A Zn atom (neighbours O at 1.84, 1.90 and 1.95 Å; nearest metal In at 2.89 Å; 2.28 Å from the defect) at an O vacancy (charge +2; the missing O was bonded to 1 In, 1 Ga and 1 Zn; nearest metals Zn at 2.3 Å, In at 3.3 Å, Ga at 3.3 Å and In at 3.6 Å) in a-InGaZnO4 (low density, 4.75 g/cc) was studied in r²SCAN (remark: such values missed their lab check; a learned potential made the glass), where its quadrupole coupling C_Q of ⁶⁷Zn equals 52.4 MHz and its field-gradient asymmetry η equals 0.44. A Zn atom (bonded to 4 O at 1.90 to 2.06 Å) (the lower in coupling of 2 such) in a-In–Ga–Zn–O with cation ratio In:Ga:Zn = 1:1:4 (defect-free, quenched sample 2) was studied in LAK on r2SCAN geometries (remark: such values missed their lab check; a learned potential made the glass), where its quadrupole coupling C_Q of ⁶⁷Zn equals -25.2 MHz. Within HSE06 on r2SCAN geometries, a Zn atom (neighbours O at 1.96, 1.98 and 2.06 Å; H at 1.67 Å; nearest metal In at 2.92 Å; 1.67 Å from the defect) at interstitial H (charge -1; as H on metal; nearest metals Zn at 1.7 Å, In at 1.8 Å, Ga at 2.8 Å, In at 3.2 Å and Zn at 3.2 Å) in a-In–Ga–Zn–O with cation ratio In:Ga:Zn = 1:3:2 (remark: such values missed their lab check; a learned potential made the glass; the structure isn't a minimum in HSE06; usually not the lowest form at this charge) is found to have a quadrupole coupling C_Q of ⁶⁷Zn of 20.2 MHz and a field-gradient asymmetry η of 0.32. Within r²SCAN, a Zn atom (bonded to 4 O; 3.60 Å from the defect) at an O vacancy holding one H (charge +1; as H on metal; the missing O was bonded to 2 In and 1 Zn; nearest metals Zn at 1.8 Å, In at 2.1 Å, Zn at 2.7 Å, In at 2.7 Å and Zn at 2.9 Å) in amorphous In-Zn oxide (In:Zn = 1:3) (remark: such values missed their lab check; a learned potential made the glass; includes a lasting rearrangement of the glass) is found to have a quadrupole coupling C_Q of ⁶⁷Zn of -14.4 MHz and a field-gradient asymmetry η of 0.47. A Zn atom (bonded to 4 O at 1.89 to 2.07 Å) in amorphous In-Ga-Zn oxide (In:Ga:Zn = 4:2:3) (defect-free, quenched sample 2) was studied in LAK on r2SCAN geometries (remark: such values missed their lab check; a learned potential made the glass), where its quadrupole coupling C_Q of ⁶⁷Zn equals 25.8 MHz. A Zn atom (bonded to 4 O at 1.91 to 2.21 Å) in a-In–Ga–Zn–O with cation ratio In:Ga:Zn = 2:1:1 (defect-free, quenched sample 5) was studied in HSE06 on r2SCAN geometries (remark: such values missed their lab check; a learned potential made the glass), where its quadrupole coupling C_Q of ⁶⁷Zn equals 30.8 MHz.